Computed values

In experiments on SiO2 (amorphous), the electron affinity is 0.9 eV (300 K, approximate). When the (001) α-cristobalite SiO₂ surface (film 8.6 angstroms in thickness) is calculated with GGA-PBE, the electron affinity is 3.99 eV.
We ran rev-vdW-DF2 on the (100) Ge₂Si surface [Pmn2₁] (hydrogen-terminated film, 5.9 Å thick) and found that its electron affinity is 3.27 eV.
We ran AM05 on the (100) ordered ZnS₀.₄Se₀.₄Te₀.₂ surface [I-4m2] (film 8.1 angstroms in thickness) and found that its electron affinity is 3.36 eV.
We ran HSE06@PBE on a neutral Ga-on-In antisite defect (site 2 of 4) in a sheet of Ga₂In₄Se₅S (calculated in a cell of 36 atoms) (remark: doubtful) and found that its electron affinity is 3.84 eV.
We ran PW91 on the (11-20) hexagonal diamond Si surface (hydrogen-terminated film, 3.8 Å thick) and found that its electron affinity is 2.57 eV.
When the (100) ZnYAsO surface [P4/nmm] (film 4.0 angstroms in thickness) is calculated with HSE06@PBE, the electron affinity is 2.98 eV.
We ran HSE06@PBE on the (110) LiSi₂N₃ surface [Cmc2₁] (film 4.6 angstroms in thickness) and found that its electron affinity is 1.56 eV.
We ran HSE06@PBE on the (010) ordered In₀.₆Al₀.₄P₀.₄As₀.₆ surface [Cm] (film 6.2 angstroms in thickness) and found that its electron affinity is 4.45 eV.
When a 2D sheet of GaIn₂Al₃Te₃Se₃ is calculated with HSE06@PBE (remark: doubtful), the electron affinity is 3.29 eV.
We ran DFT-LDA on the (001) surface of ScInN2 [I41/amd] (9.1 Å film) and found that its electron affinity is 4.01 eV.
Experiment gives the (110) surface of GaAs (F-43m) an electron affinity of 4.07 eV (single crystal, (110) face, photoelectric threshold minus gap). We ran GGA-PBE on the (110) surface of zinc-blende GaAs [F-43m] (4.1 Å film) and found that its electron affinity is 3.74 eV.
When a 2D sheet of ordered Hf₀.₅Zr₀.₂₅Ti₀.₂₅NBr [Fmm2] (2L) is calculated with PBE+D3(BJ) (remark: doubtful), the electron affinity is 5.27 eV.
We ran GGA-PBE on the (11-20) GaLiSe₂ surface [R3m] (film 16.2 angstroms in thickness) and found that its electron affinity is 4.79 eV.
When the (100) Pb₆S₃SeTe₂ surface [C2/m] (film 13.2 angstroms in thickness) is calculated with HSE, the electron affinity is 3.55 eV.
When the (11-20) CuSrBaO₂Br surface [R3m] (film 4.1 angstroms in thickness) is calculated with HSE, the electron affinity is 1.28 eV.
When As substituting for Bi in a sheet of BiSbSe3 (1 in 7) is calculated with GGA-PBE, the electron affinity is 4.83 eV.